formula & symmetry & functional & mean atomic volume [Å^3/atom] \\
\hline
trigonal Zn$_2$Au$_2$Ba$_3$P$_4$ & P-3m1 & r2SCAN meta-GGA & 24.3 \\
AgAl3 & P63/mmc & PET-MAD-S 1.6 (machine-learned potential) & 17.6 \\
trigonal CdLaCsCl$_6$ & P312 & DFT (PBEsol) & 35.9 \\
hexagonal CoGe & P6/mmm & HSEsol & 12.9 \\